rutile tin dioxide, hydrogen interstitial, charge +1, Cs symmetry, atom: the defect's H, with 1 O as neighbours by DFT-r2SCAN -> H···A distance (A = nearest acceptor faced by O–H, here O) 2.06 Å, D···A distance (O–H···O, nearest acceptor faced by the bond) 3.03 Å, O-H···O angle to the nearest acceptor that the O-H bond points toward 170 deg
La-substituted wurtzite GaN (16.7% cation-site substitution), (0001) film, εxx = εyy = -2%, single SQS cell (Ga40La8N48), single ferroelectric domain by DFT-r2SCAN (remark: the same calculation in r2SCAN+rVV10 missed its lab check) -> d33,f along the film normal 1.84 pm/V